{"compound": "isolated magnesium adatom on Ru(0001) at full hydrogen coverage of the fcc hollows", "method": "r2SCAN+rVV10", "remark": "this method missed its lab check on metal adatoms", "adsorption energy relative to the free atom (negative = bound) [eV]": -1.631}
{"compound": "a single Mg adatom on Si(100)-(2×1), with one OH and one H on each dimer, and every OH on the same side of the row", "method": "rev-vdW-DF2", "remark": "the same calculation in r2SCAN+rVV10 missed its lab check on metal adatoms; the adatom is only metastable, as it can react with the surface", "adsorption energy relative to the free atom (negative = bound) [eV]": -0.694}